{"formula": "EtCp adsorbed on Rh(111)", "xc": "rev-vdW-DF2", "remark": "this method missed its lab check", "formation energy with CH₄(g) and H₂(g) as reference states [eV]": 4.58}
{"formula": "Pca2₁ HfO₂ with 3.12% Ca on cation sites, compensated by vacancies on 1.56% of O sites", "case": "(001) film, -2% biaxial strain, Hf₃₁CaO₆₃ SQS cell, single domain, axis 1 = long axis, axis 3 ∥ P (fluorite reference)", "xc": "LDA", "remark": "not checked against measurements", "e33 [C/m2]": -0.86, "e31 [C/m2]": -0.51, "e32 [C/m2]": -1.46, "e15 [C/m2]": 0.05, "e24 [C/m2]": 0.80}
{"formula": "diamond-cubic germanium", "case": "point defect Hᵢ, total spin moment of 0 μB in the +1 charge state and 1 μB in the 0 charge state", "xc": "HSE06", "remark": "one charge is never the lowest (negative U)", "ΔQ in the one-dimensional configuration coordinate diagram (+1/0) [amu^½ Å]": 0.88, "peak atomic displacement for the +1/0 charge-state pair [angstrom]": 0.03}
{"formula": "amorphous In-Zn oxide (In:Zn = 1:1)", "case": "O atom (bonded to 2 In and 1 Zn at 1.93 to 2.18 Å), defect-free, quenched sample 1", "xc": "LAK on r2SCAN geometries", "remark": "such values missed their lab check; a learned potential made the glass", "oxygen-17 quadrupolar coupling C_Q [MHz]": -5.43}
{"formula": "(2×1)-reconstructed Si(100) surface with each dimer capped by one OH and one H and all OH on the same side of the row", "case": "band of the bend of OH bonded to Si (3 modes per cell) at the reacting site before the step O-H* + HfCl4 → O-HfCl3* + HCl, 1.2 nm² supercell", "xc": "PBEsol", "intensity-weighted harmonic frequency ΣI_iω_i/ΣI_i [cm^-1]": 874}
{"formula": "180° wall between polar domains on the (101̄0) plane of wurtzite AlN", "case": "IDB* polarity boundary, zigzag orientation", "xc": "RPA@r2SCAN on r2SCAN+rVV10 geometries", "remark": "not checked against measurements; in a short cell, with convergence untested", "areal energy density of the domain wall [mJ/m²]": 257, "energy barrier for domain-wall motion by one step, per unit area [mJ/m²]": 555.0}
{"formula": "reaction Ru(cymene)(chd)* → Ru(chd)* + cymene* on Ru(0001) precovered with 0.6 cymene per nm²", "case": "1.59 nm² cell, chd: 1,3-cyclohexadiene, cymene: p-cymene", "xc": "harmonic transition-state theory on optB88-vdW//rev-vdW-DF2", "remark": "the same calculation in rev-vdW-DF2 missed its lab check on clean surfaces' barriers; the barrier may be too high, as the path starts above the reactants' lowest state; any barrier to entering the layer is left out; may be too fast, as any rise to the separated fragments isn't counted", "log10 of the reactive uptake coefficient at 300 °C, excluding site blocking by the layer": -0.1}
{"formula": "oxidative reaction of H₂SO₅ with the Si–H bond of the silicon model cluster SiH(SiH₃)₂–H in aqueous medium", "case": "3 more explicit waters, c(etchant) = 1 mol/L, etchant preassembled, oxidation in one step", "xc": "ωB97M-V/C-PCM//B3LYP-D4", "remark": "this method missed its lab check; the change with temperature is unreliable; B3LYP-D4 and ωB97M-V disagree, so the saddle may be misplaced; probably too high, as this functional overestimates saddles with a long O-O bond", "lg(k/s⁻¹) per bond from Eyring theory at 80 °C and c(preassociated etchant) = 1 mol/L": -11.2, "lg(k/s⁻¹) per bond from Eyring theory at 130 °C and c(preassociated etchant) = 1 mol/L": -9.2}